formula	symmetry	case	method	remark	result
bixbyite In2O3	Ia-3	C on O's site next to interstitial H, charge -1, C1 symmetry, local vibrational mode: the highest of 4, mainly a stretch of C-H	r2SCAN	-	fractional contribution of the defect's hydrogen atom to the kinetic energy of the mode 0.93; fractional contribution of the defect's carbon atom to the kinetic energy of the mode 0.07; tilt of the defect H atom's oscillation direction away from ⟨111⟩ 3 °
β-Si3N4	P63/m	C on Si's site next to O on N's site, charge -2, C1 symmetry, local vibrational mode: the highest of 2 found about its light atoms, an asymmetric Si-O-Si stretch	r2SCAN	may lie within the host's longitudinal optical band	fractional contribution of the defect's oxygen atom to the kinetic energy of the mode 0.68; mode KE fraction on one Si (1.59 Å from defect O) 0.10; mode KE fraction on one Si (1.64 Å from defect O) 0.06; tilt of the defect O atom's oscillation direction away from the c-axis 75 °
InGaZnO4	P2/m	N_O-Si_Ga associate, Ga and Zn ordered in rows, charge +1, C1 symmetry, local vibrational mode: the 3rd highest of 4	r2SCAN	-	fractional contribution to the kinetic energy of the mode from one oxygen atom located 1.69 Å from the defect silicon 0.34; fractional contribution of the defect's nitrogen atom to the kinetic energy of the mode 0.25; fractional contribution to the kinetic energy of the mode from one oxygen atom located 1.67 Å from the defect silicon 0.24; fractional contribution to the kinetic energy of the mode from one oxygen atom located 1.64 Å from the defect silicon 0.12; fractional contribution of the defect's silicon atom to the kinetic energy of the mode 0.02
low quartz (SiO2)	-	C_Si-V_Si associate, charge 0, C1 symmetry, local vibrational mode: the 3rd highest of 5, in a phonon gap	r2SCAN	may depend on the cell's size and k-points	fractional contribution of the defect's carbon atom to the kinetic energy of the mode 0.22; fraction of the mode's kinetic energy on one O atom 1.49 Å from the defect O atom 0.16; fraction of the mode's kinetic energy on one O atom 1.41 Å from the defect O atom 0.11; fractional contribution to the kinetic energy of the mode from one oxygen atom located 1.39 Å from the defect carbon 0.06; fractional contribution to the kinetic energy of the mode from one oxygen atom located 1.36 Å from the defect carbon 0.06; fractional contribution to the kinetic energy of the mode from one oxygen atom located 1.38 Å from the defect carbon 0.06
diamond cubic Si	-	Bi_Si-N_i associate, charge +1, Cs symmetry, local vibrational mode: the 3rd highest of 3, mostly of atoms other than the defect's N	r2SCAN	-	mode KE fraction on one Si (1.75 Å from defect N) 0.42; mode KE fraction on one Si (1.74 Å from defect N) 0.24; mode KE fraction on one Si (1.73 Å from defect N) 0.14
diamond-cubic Ge	Fd-3m	N_Ge-Si_Ge associate, at the measured lattice, charge 0, Cs symmetry, local vibrational mode: the 2nd highest of 5	r2SCAN	-	fractional contribution of the defect's nitrogen atom to the kinetic energy of the mode 0.85; fractional contribution of the defect's silicon atom to the kinetic energy of the mode 0.09; mode KE fraction on one Ge (2.00 Å from defect N) 0.03; mode KE fraction on one Ge (2.01 Å from defect N) 0.02; tilt of the defect N atom's oscillation direction away from ⟨110⟩ 0 °
baddeleyite-type HfO2	-	Si_Hf-N_i associate, charge -1, at a 4-fold site of O, C1 symmetry, local vibrational mode: the highest of 4, mainly a stretch of O-N	r2SCAN	-	fractional contribution to the kinetic energy of the mode from one oxygen atom located 1.45 Å from the defect nitrogen 0.48; fractional contribution of the defect's nitrogen atom to the kinetic energy of the mode 0.43; fractional contribution of the defect's silicon atom to the kinetic energy of the mode 0.03; fractional contribution to the kinetic energy of the mode from one oxygen atom located 1.65 Å from the defect silicon 0.02
HfZrO4	Pc	Al_Hf-H_i associate, polar orthorhombic phase, Hf and Zr in alternate (001) planes, charge -2, C1 symmetry, local vibrational mode: the 2nd highest of 3	r2SCAN	-	fractional contribution of the defect's hydrogen atom to the kinetic energy of the mode 0.93; fractional contribution to the kinetic energy of the mode from one oxygen atom located 2.25 Å from the defect hydrogen 0.03; fractional contribution to the kinetic energy of the mode from one oxygen atom located 2.27 Å from the defect hydrogen 0.02
baddeleyite (ZrO2)	-	Si_Zr, charge 0, C1 symmetry, local vibrational mode: the 3rd highest of 3	r2SCAN	the structure may be metastable in r2SCAN; may lie within the host's longitudinal optical band	fractional contribution of the defect's silicon atom to the kinetic energy of the mode 0.35; fractional contribution to the kinetic energy of the mode from one oxygen atom located 1.66 Å from the defect silicon 0.22; fractional contribution to the kinetic energy of the mode from one oxygen atom located 1.67 Å from the defect silicon 0.18; fractional contribution to the kinetic energy of the mode from one oxygen atom located 1.71 Å from the defect silicon 0.12
wurtzite GaN	P63mc	vacancy of Ga next to interstitial H, charge -1, C1 but nearly Cs symmetry, local vibrational mode: the 2nd highest of 4, a bend or wag of H across its bond to N	r2SCAN	-	fractional contribution of the defect's hydrogen atom to the kinetic energy of the mode 0.92; fractional contribution to the kinetic energy of the mode from one nitrogen atom located 1.03 Å from the defect hydrogen 0.07; tilt of the defect H atom's oscillation direction away from the c-axis 60 °
4H-SiC	-	P_Si-H_i associate, 4H polytype, charge 0, Cs symmetry, local vibrational mode: the 2nd highest of 5	r2SCAN	-	fractional contribution of the defect's hydrogen atom to the kinetic energy of the mode 0.95; kinetic energy fraction of the mode localized on the larger contributor of the 2 C neighbors at 1.84 Å from the defect P 0.02; lesser of the fractional contributions to the mode kinetic energy from the 2 C neighbours 1.84 Å away from the P of the defect 0.02; tilt of the defect H atom's oscillation direction away from the c-axis 90 °
theta-Al2O3	-	F_O-H_i associate, charge 0, at a 3-fold site of O, C1 symmetry, local vibrational mode: the highest of 3, mainly a stretch of Al-H	r2SCAN	-	fractional contribution of the defect's hydrogen atom to the kinetic energy of the mode 0.98
zinc-blende SiGe	F-43m	B_i, an ordered alloy, charge -1, Cs symmetry, local vibrational mode: the 2nd highest of 5 found about its light atoms	r2SCAN	the defect has a further local mode, which wasn't calculated; may depend on the cell's size and k-points	fractional contribution of the defect's boron atom to the kinetic energy of the mode 0.80; kinetic energy fraction of the mode localized on the larger contributor of the 2 Si neighbors at 2.03 Å from the defect B 0.10; lesser of the fractional contributions to the mode kinetic energy from the 2 Si neighbours 2.03 Å away from the B of the defect 0.10; tilt of the defect B atom's oscillation direction away from ⟨110⟩ 0 °
wurtzite AlN	P6_3mc	Sc_Al-H_i associate, charge -1, Cs symmetry, local vibrational mode: the 2nd highest of 3	r2SCAN	-	fractional contribution of the defect's hydrogen atom to the kinetic energy of the mode 0.97; tilt of the defect H atom's oscillation direction away from the c-axis 90 °
HfSiO4	I41/amd	N on O's site next to interstitial H, charge 0, C1 symmetry, local vibrational mode: the 2nd highest of 3, a bend or wag of H across its bond to N	r2SCAN	may lie within the host's longitudinal optical band	fractional contribution of the defect's hydrogen atom to the kinetic energy of the mode 0.77; fractional contribution of the defect's nitrogen atom to the kinetic energy of the mode 0.14; mode KE fraction on one Si (1.70 Å from defect N) 0.03; tilt of the defect H atom's oscillation direction away from the c-axis 64 °
zincite (ZnO)	-	Mg_Zn-H_i associate, charge +1, Cs symmetry, local vibrational mode: the 2nd highest of 7 found about its light atoms, a bend or wag of H across its bond to O	r2SCAN	-	fractional contribution of the defect's hydrogen atom to the kinetic energy of the mode 0.74; fractional contribution to the kinetic energy of the mode from one oxygen atom located 0.97 Å from the defect hydrogen 0.13; tilt of the defect H atom's oscillation direction away from the c-axis 73 °
rhombohedral LaAlO3	R-3c	vacancy of O next to interstitial H, charge +1, C2 symmetry, local vibrational mode: the highest of 3	r2SCAN	the H fills the vacancy	fractional contribution of the defect's hydrogen atom to the kinetic energy of the mode 0.94; tilt of the defect H atom's oscillation direction away from the c-axis 52 °